First-principles data

- baddeleyite-type hafnium oxide, barium-fluorine pair (Ba<sub>Hf</sub>–F<sub>O</sub>), charge -3, on the O site with 3 Hf at 2.04 to 2.14 Å, atom: Hf with 1 F at 2.04 Å and 6 O at 2.11 to 2.32 Å, 2.0 Å from the defect: DFT (r2SCAN) ground-state Bader charge of Hf 2.14 e, shift in the QTAIM atomic charge of Hf from its value in the defect-free crystal -0.51 e